DFT results

Rh (space group Fm-3m), slip by 1/6[11-2] on (111), under 2% compressive biaxial strain in the plane by PBEsol on r2SCAN geometries (remark: not checked against measurements) => unstable stacking-fault energy, relaxed only along the normal 523 mJ/m², generalised stacking fault energy at complete slip, with relaxation restricted to the normal direction 240 mJ/m²
cubic Al$_{2}$Pt (space group Fm-3m), 1/2[110](001) slip, d = 1.48 Å between the atomic planes on either side of the cut by r²SCAN (remark: not checked against measurements) => unstable stacking-fault energy, relaxed only along the normal 2076 mJ/m², position of the unstable stacking fault as a fraction of the slip vector (normal relaxation only) 0.5, peak restoring shear stress from the GSFE curve, normal-only relaxation 14.49 GPa
cubic Nb (space group Im-3m), 1/2[1-11](110) slip, biaxially compressed by 2% in the plane by RPBE on r2SCAN geometries (remark: not checked against measurements) => unstable stacking-fault energy, relaxed only along the normal 611 mJ/m²
hexagonal AlCTi$_{2}$ (space group P6$_{3}$/mmc), 1/3[11-20](0001) slip, d = 2.28 Å between the atomic planes on either side of the cut by r²SCAN (remark: not checked against measurements) => unstable stacking-fault energy, relaxed only along the normal 1517 mJ/m², position of the unstable stacking fault as a fraction of the slip vector (normal relaxation only) 0.5, peak restoring shear stress from the GSFE curve, normal-only relaxation 15.04 GPa
cubic CdS (space group F-43m), 1/2[110](001) slip, d = 1.47 Å between the atomic planes on either side of the cut by PBEsol on r2SCAN geometries (remark: not checked against measurements) => γ$_{us}$ (normal and lateral relaxation) 1144 mJ/m²
cubic SZn (space group F-43m), 1/2[1-10](111) slip, shuffle-type slip, 10×10²⁰ h⁺/cm³ of free carriers by PBEsol on r2SCAN geometries (remark: not checked against measurements) => unstable stacking-fault energy, relaxed only along the normal 910 mJ/m²
cubic InSb (space group F-43m), 1/6[11-2](111) slip, glide set, ε$_{∥}$ = −2% (biaxial, in the slip plane, tension positive) by r²SCAN (remark: not checked against measurements) => unstable stacking-fault energy, relaxed only along the normal 969 mJ/m², position of the unstable stacking fault as a fraction of the slip vector (normal relaxation only) 0.5, peak restoring shear stress from the GSFE curve, normal-only relaxation 12.27 GPa, generalised stacking fault energy at complete slip, with relaxation restricted to the normal direction 31.2 mJ/m²
cubic GaSb (space group F-43m), 1/2[1-10](111) slip, shuffle-type slip, 2×10²⁰ h⁺/cm³ of free carriers by PBEsol on r2SCAN geometries (remark: not checked against measurements) => unstable stacking-fault energy, relaxed only along the normal 883 mJ/m²
SiC (space group F-43m), slip by 1/6[11-2] on (111), in the glide set, with 2×10²⁰ free electrons per cm³ by LDA on r2SCAN geometries (remark: not checked against measurements) => unstable stacking-fault energy, relaxed only along the normal 3017 mJ/m², generalised stacking fault energy at complete slip, with relaxation restricted to the normal direction 10.5 mJ/m²
cubic AlNi (space group Pm-3m), 1/2[1-11](110) slip, ε$_{zz}$ = −3% (z ∥ plane normal), enthalpy at the corresponding fixed σ$_{zz}$ by r²SCAN (remark: not checked against measurements) => γ$_{us}$ (normal and lateral relaxation) 969 mJ/m², normalized displacement at the GSFE curve maximum, with sideways relaxation also allowed 0.47
BN (space group F-43m), slip by 1/2[1-10] on (111), in the shuffle set, under 3% tensile strain along the plane's normal, counting the work against that constant stress by r²SCAN (remark: not checked against measurements; the crystal is soft or unstable, so it depends on the cell's height) => γ$_{us}$ (normal and lateral relaxation) 6067 mJ/m², normalized displacement at the GSFE curve maximum, with sideways relaxation also allowed 0.5
cubic TeZn (space group F-43m), 1/2[1-10](111) slip, on the shuffle plane by r²SCAN (remark: not checked against measurements) => unstable stacking-fault energy, relaxed only along the normal 772 mJ/m², position of the unstable stacking fault as a fraction of the slip vector (normal relaxation only) 0.5, peak restoring shear stress from the GSFE curve, normal-only relaxation 6.04 GPa
hexagonal Hf (space group P6$_{3}$/mmc), 1/3[-12-10](10-10) slip, ε$_{∥}$ = +2% (biaxial, in-plane, tension positive) by PBEsol on r2SCAN geometries (remark: not checked against measurements) => unstable stacking-fault energy, relaxed only along the normal 452 mJ/m²
cubic AlAs (space group F-43m), 1/2[110](001) slip, d = 1.42 Å between the atomic planes on either side of the cut by LDA on r2SCAN geometries (remark: not checked against measurements) => unstable stacking-fault energy, relaxed only along the normal 2048 mJ/m²
hexagonal InN (space group P6$_{3}$mc), 1/3[-12-10](10-10) slip, slip plane in the smaller of the interplanar spacings, 1.02 Å by r²SCAN (remark: not checked against measurements) => unstable stacking-fault energy, relaxed only along the normal 2338 mJ/m², position of the unstable stacking fault as a fraction of the slip vector (normal relaxation only) 0.5, peak restoring shear stress from the GSFE curve, normal-only relaxation 30.22 GPa
cubic AlRh (space group Pm-3m), shear displacement by [001] across the (110) plane, ε$_{∥}$ = +2% (biaxial, in-plane, tension positive) by PBEsol on r2SCAN geometries (remark: not checked against measurements) => unstable stacking-fault energy, relaxed only along the normal 1513 mJ/m²
cubic Al$_{3}$Sc (space group Pm-3m), 1/2[1-10](111) slip, cut at d = 2.43 Å, normal strain ε$_{⊥}$ = +3% (tension positive), with the work term of the constant normal stress included by RPBE on r2SCAN geometries (remark: not checked against measurements) => unstable stacking-fault energy, relaxed only along the normal 629 mJ/m², generalised stacking fault energy at complete slip, with relaxation restricted to the normal direction 349 mJ/m²
cubic InP (space group F-43m), 1/2[1-10](111) slip, shuffle-set slip, ε$_{zz}$ = −3% (z along the slip-plane normal), with the work term for the corresponding constant stress by PBEsol on r2SCAN geometries (remark: not checked against measurements) => γ$_{us}$ (normal and lateral relaxation) 717 mJ/m²
cubic Si (space group Fd-3m), 1/6[11-2](111) slip, glide set, ε$_{∥}$ = −2% (biaxial, in the slip plane, tension positive) by r²SCAN (remark: not checked against measurements) => unstable stacking-fault energy, relaxed only along the normal 1985 mJ/m², position of the unstable stacking fault as a fraction of the slip vector (normal relaxation only) 0.5, peak restoring shear stress from the GSFE curve, normal-only relaxation 30.08 GPa, generalised stacking fault energy at complete slip, with relaxation restricted to the normal direction 29.7 mJ/m²
cubic Al$_{2}$Au (space group Fm-3m), shear displacement by [100] across the (001) plane, d = 1.50 Å between the atomic planes on either side of the cut by PBEsol on r2SCAN geometries (remark: not checked against measurements) => unstable stacking-fault energy, relaxed only along the normal 1356 mJ/m²
ZrN (space group Fm-3m), slip by 1/6[-1-12] on (111) by r²SCAN (remark: not checked against measurements) => unstable stacking-fault energy, relaxed only along the normal 1504 mJ/m², position of the unstable stacking fault as a fraction of the slip vector (normal relaxation only) 0.58, peak restoring shear stress from the GSFE curve, normal-only relaxation 23.17 GPa, generalised stacking fault energy at complete slip, with relaxation restricted to the normal direction 1035 mJ/m²
cubic AsGa (space group F-43m), 1/2[1-10](111) slip, glide-set slip by LDA on r2SCAN geometries (remark: not checked against measurements) => γ$_{us}$ (normal and lateral relaxation) 1362 mJ/m²
hexagonal Cd (space group P6$_{3}$/mmc), 1/3[-12-10](10-11) slip by LDA on r2SCAN geometries (remark: not checked against measurements) => unstable stacking-fault energy, relaxed only along the normal 359 mJ/m²
hexagonal Ru (space group P6$_{3}$/mmc), 1/3[-12-10](10-10) slip, biaxially compressed by 2% in the plane by PBEsol on r2SCAN geometries (remark: not checked against measurements) => γ$_{us}$ (normal and lateral relaxation) 1094 mJ/m²
hexagonal AlCV$_{2}$ (space group P6$_{3}$/mmc), 1/3[11-20](0001) slip, d = 2.16 Å between the atomic planes on either side of the cut by r²SCAN (remark: not checked against measurements; this method probably overstates the magnetism) => γ$_{us}$ (normal and lateral relaxation) 1079 mJ/m², normalized displacement at the GSFE curve maximum, with sideways relaxation also allowed 0.44
TiC (space group Fm-3m), slip by 1/2[1-10] on (110), under 3% compressive strain along the plane's normal, counting the work against that constant stress by LDA on r2SCAN geometries (remark: not checked against measurements) => unstable stacking-fault energy, relaxed only along the normal 3472 mJ/m²
cubic C (space group Fd-3m), 1/2[1-10](111) slip, shuffle set, free-electron concentration of 10×10²⁰ cm⁻³ by r²SCAN (remark: not checked against measurements) => unstable stacking-fault energy, relaxed only along the normal 8228 mJ/m², position of the unstable stacking fault as a fraction of the slip vector (normal relaxation only) 0.5, peak restoring shear stress from the GSFE curve, normal-only relaxation 108.28 GPa
cubic SeZn (space group F-43m), 1/2[1-10](111) slip, shuffle-set slip, ε$_{zz}$ = −3% (z along the slip-plane normal), with the work term for the corresponding constant stress by HSE06 on r2SCAN geometries (remark: not checked against measurements) => γ$_{us}$ (normal and lateral relaxation) 696 mJ/m²
hexagonal Re (space group P6$_{3}$/mmc), 1/3[-12-10](10-11) slip by LDA on r2SCAN geometries (remark: not checked against measurements) => γ$_{us}$ (normal and lateral relaxation) 1274 mJ/m²
tetragonal Si$_{2}$W (space group I4/mmm), shear displacement by [100] across the (001) plane, d = 1.32 Å between the atomic planes on either side of the cut by RPBE on r2SCAN geometries (remark: not checked against measurements) => unstable stacking-fault energy, relaxed only along the normal 3066 mJ/m²
orthorhombic IrSi (space group Pnma), shear displacement by [010] across the (101) plane, slip between adjacent atomic layers 1.69 Å apart, cell setting with b < a < c by PBEsol on r2SCAN geometries (remark: not checked against measurements) => unstable stacking-fault energy, relaxed only along the normal 1466 mJ/m²
cubic GaRu (space group Pm-3m), 1/2[11-1](112) slip by r²SCAN (remark: not checked against measurements) => unstable stacking-fault energy, relaxed only along the normal 928 mJ/m², position of the unstable stacking fault as a fraction of the slip vector (normal relaxation only) 0.98, peak restoring shear stress from the GSFE curve, normal-only relaxation 12.65 GPa, generalised stacking fault energy at complete slip, with relaxation restricted to the normal direction 926 mJ/m²